crystal  space group  system  method  result
BaHfBi₂O₈  C2/m, No. 12  -  DFT (LDA)  calculated VBM–CBM gap 0.50 eV
LuSiS  P4/nmm, No. 129  -  DFT-r2SCAN  unit-cell parameter a 3.616 Å; c 8.664 Å; ρ 6.891 g/cm^3; nearest-neighbor distance averaged over all atoms 2.634 Å; mean bond length at the Si site for 4-fold coordination 2.557 Å
InGa₂AlSb₄  P4̄2m, No. 111  +1% biaxial strain in the (001) plane  DFT-r2SCAN  cell volume per atom 30.8 Å^3/atom
RbBC  P6₃/mmc, No. 194  -  DFT (LDA)  cell volume per atom 12.2 Å^3/atom